Crystal & Symmetry & Case & Functional & Remark & Result \\
\hline
wurtzite GaN & P63mc & interstitial O, in the lowest form on its migration path & DFT (r2SCAN) & a rival form or path lies close; not checked against measurements & lowest principal value of the elastic dipole (positive if it expands the crystal) (charge 0) 6.8 eV; middle principal value of the elastic dipole (positive if it expands the crystal) (charge 0) 12.3 eV; highest principal value of the elastic dipole (positive if it expands the crystal) (charge 0) 19.3 eV \\
Hf(OEt)4 adsorbed on hydroxylated monoclinic ZrO2(-111), with 4.5 bridging OH per nm² & - & adsorbed as the whole molecule, 0.56 per square nanometre & ωB97M-V//r2SCAN+rVV10 & not checked against measurements; counts from the monomer, though the vapour can be largely dimers; a bond of the surface opens & adsorption energy (negative if bound) -4.46 eV \\
zinc- and zirconium-codoped wurtzite AlN, with 12.5% and 12.5% of cation sites occupied, respectively & - & zero stress, one Al36Zn6Zr6N48 special quasirandom structure (SQS) & DFT-PBEsol & - & static permittivity perpendicular to c (at fixed strain) 10.04; static permittivity along c (at fixed strain) 15.05 \\
Pt & Fm-3m & adsorbed atomic S on the (111) surface, unreconstructed, with the A step (close-packed, with a square microfacet), on the vicinal (557) surface with terraces 13.6 Å wide, one S per 8.3 Å of step, with S at the step, in an fcc hollow, bonded to 2 Pt of the step's foot and 1 Pt of the terrace & DFT-PBEsol & not checked against measurements; on a coarse k-mesh; may be a saddle & energy above its best site at the step 0.44 eV \\